First-principles data

β-Si3N4(0001) (6.0 NH2/nm², 6.0 NH/nm²), N atom (in C4H13N2Si; bonded to 2 H and Si) of the adsorbed product of the step N-SiH2(NEt2)* + NH2 → N-SiH(NH2)(NEt2)* + H (earlier: SiH2(NEt2)2 binds at N-H and loses NEt2 as HNEt2), coverage 0.67 × 10¹⁴ cm⁻² by r2SCAN on r2SCAN+rVV10 geometries (remark: the product may have lower forms) -> Bader effective charge of nitrogen in the ground state -1.63 e, Bader charge on N in the core-hole state, including the charge of the hole -1.39 e, extra electrons in the adsorbate's Bader volumes with the core hole relative to the ground state (overestimate of charge transfer) 0.12
Si0.5Ge0.5(100) with every Si–Ge dimer saturated by OH (on Si) and H (on Ge), adjacent dimers in a row oppositely oriented, N atom (in F2N; bonded to 2 F, and to Ge of the surface) of reacted NF3 (split into F2N (on Ge) and F (on Si)), coverage 0.82 × 10¹⁴ cm⁻² by r2SCAN on r2SCAN+rVV10 geometries (remark: one random arrangement of the alloy; other products may be lower) -> Bader effective charge of nitrogen in the ground state 0.18 e
GaN(10-10) with one OH on each surface Ga atom and one H on each surface N atom, N atom (in C8H25HfN4; bonded to 2 C and Hf; one of 3 alike) of reacted Hf(NMe2)4 (split into C6H18HfN3 (on O) and C2H7N (with H from the slab, with no bond to the surface)), coverage 1.01 × 10¹⁴ cm⁻² by r2SCAN on r2SCAN+rVV10 geometries (remark: other products may be lower) -> Bader effective charge of nitrogen in the ground state -1.27 e, Bader charge on N in the core-hole state, including the charge of the hole -1.19 e, extra electrons in the adsorbate's Bader volumes with the core hole relative to the ground state (overestimate of charge transfer) 0.13, highest minus lowest initial-state N 1s core-level shift (CLS) among like atoms 0.10 eV
(111) face of TiN with NH filling all positions of the missing next nitrogen layer, surface N atom (bonded to 2 H and 3 Ti; donating an H bond to Cl; 0.2 Å above the adsorbate-free surface's top heavy atom) beside reacted HCl (split into Cl (with no bond to the surface) and H (on N)), coverage 1.08 × 10¹⁴ cm⁻² by r2SCAN on r2SCAN+rVV10 geometries (remark: an idealized termination; other products may be lower) -> Bader effective charge of nitrogen in the ground state -1.51 e, Bader charge on N in the core-hole state, including the charge of the hole -1.36 e
wurtzite aluminum nitride (P6_3mc, #186), Zr dopant on an Al site adjacent to a Ge dopant on an Al site, defect charge of 0 by r2SCAN meta-GGA -> net atomic charge from Bader analysis for one N atom 3.3 Å from the center of the defect -2.42 e, Al Bader charge (mean of 2 atoms, 3.4 Å from defect centre) 2.41 e, net atomic charge from Bader analysis for one N atom 3.4 Å from the center of the defect -2.24 e, net atomic charge from Bader analysis for one Al atom 3.7 Å from the center of the defect 2.44 e, net atomic charge from Bader analysis for one Al atom 3.9 Å from the center of the defect 2.42 e, N Bader charge (mean of 2 atoms, 4.2 Å from defect centre) -2.40 e
dehydrated amorphous SiO2 surface exposing strained silicon atoms and bearing 1.4 free OH groups per square nanometer, N atom (bonded to 2 C and Si, and to Si of the surface) of intact adsorbed SiH(NMe2)3, coverage 0.69 × 10¹⁴ cm⁻² by r2SCAN on r2SCAN+rVV10 geometries (remark: one small patch, and a learned potential made the glass; the surface is metastable, as it has a lower form; at best metastable, as a reacted form is lower) -> Bader effective charge of nitrogen in the ground state -1.57 e, Bader charge on N in the core-hole state, including the charge of the hole -1.36 e, extra electrons in the adsorbate's Bader volumes with the core hole relative to the ground state (overestimate of charge transfer) 0.15